Calculated properties

AlGeO3 in P-31m
functional: HSE06 hybrid DFT
Heyd–Scuseria–Ernzerhof (HSE06) bulk modulus B: 148 GPa
elastic shear modulus μ at the HSE06 level: 78 GPa
modulus of elasticity (HSE06): 200 GPa

AgCuHgGeTe4 in I-4
functional: HSE06 hybrid DFT
Heyd–Scuseria–Ernzerhof (HSE06) bulk modulus B: 46 GPa
elastic shear modulus μ at the HSE06 level: 19 GPa
modulus of elasticity (HSE06): 50 GPa

SrYF5 in C2/c
functional: HSE06 hybrid DFT
Heyd–Scuseria–Ernzerhof (HSE06) bulk modulus B: 77 GPa
elastic shear modulus μ at the HSE06 level: 26 GPa
modulus of elasticity (HSE06): 70 GPa

β-Sr2SiO4 in P2_1/c
functional: HSE06 hybrid DFT
Heyd–Scuseria–Ernzerhof (HSE06) bulk modulus B: 89 GPa
elastic shear modulus μ at the HSE06 level: 48 GPa
modulus of elasticity (HSE06): 121 GPa

PbY4Ti3O14 in R-3m
functional: HSE06 hybrid DFT
Heyd–Scuseria–Ernzerhof (HSE06) bulk modulus B: 191 GPa
elastic shear modulus μ at the HSE06 level: 101 GPa
modulus of elasticity (HSE06): 258 GPa

Ba2CaTeO6 in Fm-3m
functional: HSE06 hybrid DFT
Heyd–Scuseria–Ernzerhof (HSE06) bulk modulus B: 115 GPa
elastic shear modulus μ at the HSE06 level: 69 GPa
modulus of elasticity (HSE06): 172 GPa